First-principles data

We ran HSE06-D3(BJ)//r2SCAN+rVV10 on the reaction MoO2Br* + H2 → MoHOBr(OH)* on surface-methylated a-SiO2 mimicking SiOCH (per nm²: 2.8 Si-CH3, 1.4 OH) with O-MoO2Br* grafted by reaction of MoO2Br2 at O-H* (byproduct HBr) (surface cell area 1.45 nm²) (remark: not checked against measurements; one patch of a glass that a learned potential made; the slab may have a lower form) and found that its activation energy E_a referenced to the adsorbed state is 1.62 eV, its E_TS relative to the separated reactants is 1.55 eV and its reaction energy from the separated reactants to the adsorbed products is 0.41 eV.

When the reaction Si2H6(g) → SiH3* + SiH3* (dissociative adsorption; the two halves go to facing atoms of two dimer rows) at whichever two nearby dimer atoms give the lowest path (bare Si and bare Si) on bare Si(001)(2×1) in a four-dimer periodic model (1.18 nm² supercell) is calculated with RPBE//r2SCAN+rVV10 (remark: r2SCAN+rVV10 missed its lab check on barriers; a spin crossing wasn't calculated; a state with two lone dangling bonds may have a lower, spin-polarized form), the E_a (relative to the adsorbed state) is 0.56 eV, the E_TS relative to separated reactants is 0.70 eV and the ΔE‡_overall, largest rise from any state to a subsequent one is 0.70 eV.

When the reaction C3H9Si* + H2O → C3H10OSi + H* at a full inhibitor layer of (diethylamino)trimethylsilane (bound by SiMe3(NEt2) + H* → SiC3H9* + C4H11N; 2.5 per nm²) on amorphous HfO2 with 6.7 OH/nm² (surface cell area 1.19 nm²) is calculated with optB88-vdW//r2SCAN+rVV10 (remark: r2SCAN+rVV10 missed its lab check on layers' densities and losses; one patch of a glass that a learned potential made), the activation energy E_a referenced to the adsorbed state is 2.00 eV, the E_TS relative to the separated reactants is 1.20 eV, the reaction energy from the separated reactants to the adsorbed products is -0.38 eV, the reaction energy from the separated reactants to the separated products is 0.55 eV and the product desorption energy is 0.93 eV.

We ran optB88-vdW//r2SCAN+rVV10 on the reaction Si-H* + MoOCl4 → Si-Cl* + MoHOCl3 on 4H-SiC(0001), with one H on each top Si atom (0.98 nm² cell) (remark: r2SCAN+rVV10 missed its lab check on barriers; an electron probably moves on adsorption; on the hexagonally stacked one of this polytype's two terraces) and found that its activation energy E_a referenced to the adsorbed state is 1.86 eV.

When the reaction WCl4* + H2 → WHCl3* + HCl on amorphous Al2O3 with 7.2 OH per square nanometre, following O-H* + WCl5 → O-WCl4* + HCl (surface cell area 1.11 nm²) is calculated with rev-vdW-DF2//r2SCAN+rVV10 (remark: not checked against measurements; one patch of a glass that a learned potential made; the precursor's own reaction is doubtful; the slab has a lower form), the activation energy E_a referenced to the adsorbed state is 0.94 eV, the E_TS relative to the separated reactants is 1.00 eV, the reaction energy from the separated reactants to the adsorbed products is 0.57 eV, the reaction energy from the separated reactants to the separated products is 1.01 eV and the product desorption energy is 0.44 eV.

When the reaction Si-OH + HF → Si-F + H2O of one molecule with one Si-OH bond in SiO2 (amorphous, Si:OH = 6:1, model formula Si36O75H6) (at the bond giving the lowest saddle point located) is calculated with r2SCAN+rVV10 (remark: barely checked against measurements; the glass is a bond-switching model; probably about 0.2 eV too low, to judge by coupled cluster on molecules), the E_a (from the molecule's lowest state next to the bond) is 0.93 eV.

When the reaction C6H11* + H2O → C6H12O + H* at a full inhibitor layer of 3-hexyne (bound by hexyne + H* → C6H11*; 3.0 per nm²) on hydroxylated m-ZrO2(-111) with 4.5 bridging OH/nm² (surface cell area 1.33 nm²) is calculated with ωB97M-V//r2SCAN+rVV10 (remark: r2SCAN+rVV10 missed its lab check on layers' densities and losses; a higher saddle may lie on the way), the activation energy E_a referenced to the adsorbed state is 2.89 eV and the E_TS relative to the separated reactants is 1.66 eV.

We ran RPBE//r2SCAN+rVV10 on the reaction RuO4 → RuO3* + O* on bare tetragonal W2N(001), of the β-Mo2N type (1.46 nm² cell) (remark: r2SCAN+rVV10 missed its lab check on barriers; a higher saddle may lie on the way; its electronic state is in doubt; other bonds change too; the saddle may be that of another motion; the slab has a lower form) and found that its activation energy E_a referenced to the adsorbed state is 1.12 eV and its E_TS relative to the separated reactants is -7.36 eV.

We ran r2SCAN+rVV10 on the reaction F* + BF2* → BF3 (ligand's removal by a reducing agent's fragment; following BF3 → BF2* + F*; the grafted B is bonded to one Ru of the surface) on bare Ru(0001) surface (1.01 nm² supercell) (remark: not checked against measurements) and found that its E_act is 0.23 eV, its ΔE‡_rev (adsorbed products) is 0.64 eV and its maximum uphill energy along the full pathway through desorption, from any state to any later one is 0.37 eV.

When the reaction thiophene → C4H4S* (with its ring open) on pristine Cu(111) (surface cell area 0.88 nm²) is calculated with RPBE//r2SCAN+rVV10 (remark: r2SCAN+rVV10 missed its lab check on barriers), the activation energy E_a referenced to the adsorbed state is 1.22 eV and the E_TS relative to the separated reactants is 1.74 eV.

When the reaction butanal → butanal* (bound by its C and its O) on model native oxide of Mo: a-MoO3, 4.1 OH nm⁻² (surface cell area 1.46 nm²) is calculated with ωB97M-V//r2SCAN+rVV10 (remark: r2SCAN+rVV10 missed its lab check on barriers; a lower path may exist; one patch of a glass that a learned potential made), the activation energy E_a referenced to the adsorbed state is 1.12 eV and the E_TS relative to the separated reactants is 0.13 eV.

We ran r2SCAN+rVV10 on the ligand transfer F* + TiCl4 → Cl* + TiFCl3, which hands Cl to a top Zn atom (originally bonded to 5 F) on ZnF2(110) facet (1.65 nm² supercell) (remark: this method missed its lab check on barriers; a lower path may exist; the saddle may be that of another motion) and found that its E_act relative to an intermediate state is 1.25 eV, its transition state energy with respect to the separated reactants is -0.99 eV, its E_a,rev (from an intermediate) is 1.04 eV and its effective activation energy E_a,eff (largest uphill climb from any state to a later one, desorption included) is 1.82 eV.

We ran r2SCAN+rVV10 on the reaction CH3* + H* → CH4(g) (recombinative desorption) at facing atoms of two dimer rows (Ge-CH3 and Ge-H) on otherwise H-covered Si(001)-2×1 (2.36 nm² cell) (remark: this method missed its lab check on barriers; a state with two lone dangling bonds may have a lower, spin-polarized form) and found that its activation energy from the start of the reaction path is 2.27 eV and its ΔE‡_rev (adsorbed products) is 1.01 eV.

We ran r2SCAN+rVV10 on the etch step *AlCl2 + *Cl → AlCl3(g) (the Al is an adatom, and takes Cl from the terrace) on NiAl(110) with 6.5 Cl per nm² on its terrace (0.92 nm² cell) (remark: not checked against measurements; another form of the site takes a further ligand with no barrier; no saddle was found) and found that its activation energy from the initial state is 0.00 eV and its effective activation energy E_a,eff (largest uphill climb from any state to a later one, desorption included) is 1.80 eV.

We ran rev-vdW-DF2 on r2SCAN+rVV10 geometries on the reaction P=O + NH3 → P(NH2)-OH of one molecule with one P=O bond in borophosphosilicate glass (BPSG) with 3 B and 2 P atoms per 14 Si atoms (Si28B6P4O75 cell) (at the bond giving the lowest saddle point located) (remark: barely checked against measurements; the glass is a bond-switching model; probably about 0.2 eV too low, to judge by coupled cluster on molecules) and found that its E_a (from the molecule's lowest state next to the bond) is 1.33 eV.

We ran RPBE//r2SCAN+rVV10 on the reaction C4H12NSi* + H2O → C4H13NSi + OH* at a full inhibitor layer of bis(dimethylamino)dimethylsilane (bound by SiMe2(NMe2)2 → SiC4H12N* + C2H6N*; 1.3 per nm²) on pristine W(110) (surface cell area 1.48 nm²) (remark: r2SCAN+rVV10 missed its lab check on layers' densities and losses; the products lie above the transition state) and found that its activation energy E_a referenced to the adsorbed state is 0.31 eV and its E_TS relative to the separated reactants is 0.80 eV.